Computed values

tetragonal Be15Sn16CP32 (P-4, No. 81) | r2SCAN meta-GGA | formation energy per atom: -0.21 eV/atom
tetragonal Bi2OS2 (P4/nmm, No. 129) | rev-vdW-DF2 | formation energy per atom: -0.75 eV/atom
NiGe64 (R-3m) | r2SCAN meta-GGA | formation energy per atom: 0.02 eV/atom
cubic V-Mo-Os compound V2MoOs (Fm-3m, No. 225) | r2SCAN meta-GGA | formation energy per atom: -0.37 eV/atom
orthorhombic NaTa3N5 (sodium tantalum nitride) (Cmcm, No. 63) | r2SCAN meta-GGA | formation energy per atom: -1.17 eV/atom
orthorhombic ScZr2NbC4 (scandium zirconium niobium carbide) (Cmmm, No. 65) | r2SCAN meta-GGA | formation energy per atom: -0.86 eV/atom
monoclinic HfZrNiP (hafnium zirconium nickel phosphide) (P2_1/m, No. 11) | r2SCAN meta-GGA | formation energy per atom: -1.07 eV/atom
Zr4InGe7 (Pmm2) | r2SCAN meta-GGA | formation energy per atom: -0.55 eV/atom
tetragonal Li-Ca-Ag compound Li2CaAg2 (P4/mmm, No. 123) | r2SCAN meta-GGA | formation energy per atom: -0.18 eV/atom
monoclinic BaCa15Ge16O48 (Cm, No. 8) | r²SCANh | formation energy per atom: -2.46 eV/atom
monoclinic Cu16In7BO32 (C2, No. 5) | r²SCAN+U | formation energy per atom: -1.08 eV/atom
cubic Co-Ni-Al compound CoNi6Al (Fm-3m, No. 225) | r2SCAN meta-GGA | formation energy per atom: -0.20 eV/atom
hexagonal Hf4SnC3 (hafnium tin carbide) (P6_3/mmc, No. 194) | r2SCAN meta-GGA | formation energy per atom: -0.98 eV/atom
tetragonal ordered Ga0.75Al0.25P (I-42m, No. 121) | HSE06 hybrid DFT | formation energy per atom: -0.57 eV/atom
rhombohedral MgHfN2 (magnesium hafnium nitride) (R-3m, No. 166) | r2SCAN meta-GGA | formation energy per atom: -1.67 eV/atom
Hf7OsO16 (Fm-3m) | r2SCAN meta-GGA | formation energy per atom: -3.33 eV/atom
rhombohedral PtGe64 (platinum germanide) (R-3m, No. 166) | r2SCAN meta-GGA | formation energy per atom: 0.02 eV/atom
Co5Ru11 (P4/mmm) | r2SCAN meta-GGA | formation energy per atom: 0.34 eV/atom
tetragonal Sc-Mg-Ir compound ScMgIr2 (P4/mmm, No. 123) | r2SCAN meta-GGA | formation energy per atom: -0.77 eV/atom
tetragonal Sr-Au-In compound SrAu5In (I-4m2, No. 119) | r2SCAN meta-GGA | formation energy per atom: -0.49 eV/atom
monoclinic Ca3GaN3 (calcium gallium nitride) (P2_1/c, No. 14) | r2SCAN meta-GGA | formation energy per atom: -0.95 eV/atom
Tl2TiS3 (C2/c) | r²SCAN+rVV10 | formation energy per atom: -0.98 eV/atom
trigonal Mg2In2S5 (magnesium indium sulfide) (P-3m1, No. 164) | HSE06 hybrid DFT | formation energy per atom: -1.08 eV/atom
double perovskite LiBa2ReO6 (Fm-3m, No. 225) | r2SCAN meta-GGA | formation energy per atom: -2.60 eV/atom
marcasite FeTe2 (Pnnm) | r²SCAN+rVV10 | formation energy per atom: -0.10 eV/atom; vs experimental value: formation enthalpy -17.2 kcal/mol (298 K)
monoclinic ordered Rb0.5Li1.5Se (C2/m, No. 12) | r²SCAN+rVV10 | formation energy per atom: -1.36 eV/atom
Ca2Ge (Fm-3m) | r2SCAN meta-GGA | formation energy per atom: -0.72 eV/atom
trigonal Ti-Nb-Al compound Ti3NbAl2 (P-3m1, No. 164) | r2SCAN meta-GGA | formation energy per atom: -0.36 eV/atom
cubic Er2Ti2O7 (erbium titanium oxide) (Fd-3m, No. 227) | HSE06 hybrid DFT | formation energy per atom: -3.52 eV/atom
orthorhombic La3InO6 (lanthanum indium oxide) (Cmc2_1, No. 36) | r²SCANh | formation energy per atom: -3.23 eV/atom
orthorhombic Ca5Sn2As6 (calcium tin arsenide) (Pbam, No. 55) | r²SCAN+rVV10 | formation energy per atom: -1.05 eV/atom
tetragonal Na2Ti2As2O (I4/mmm, No. 139) | r2SCAN meta-GGA | formation energy per atom: -1.44 eV/atom